Calculated properties

Compound; Case; Theory; Remark; ¹¹⁵In hyperfine tensor average (Axx + Ayy + Azz)/3 [MHz]; ¹¹⁵In hyperfine coupling tensor principal component (smallest in magnitude) [MHz]; ¹¹⁵In hyperfine interaction along the principal axis of second-strongest coupling [MHz]; A_max(¹¹⁵In) (hyperfine principal value of largest magnitude) [MHz]
low-density non-crystalline InGaZnO4 (mass density 5.24 g/cm³); "In atom (neighbours O at 2.09, 2.12, 2.16, 2.16 and 2.21 Å; nearest metal Ga at 3.00 Å; 4.37 Å from the defect) at interstitial H (charge 0; as H on metal; nearest metals Zn at 1.7 Å, Zn at 1.8 Å, In at 3.0 Å, Zn at 3.1 Å and Ga at 3.5 Å)"; r2SCAN; "a learned potential made the glass; the structure isn't a minimum in HSE06; this method's Ga and In couplings were 30 to 70% too small in two measured radicals; the isotropic part lacks core polarization; this form is never the stable one in HSE06"; -52.1; -46.7; -54.5; -55.0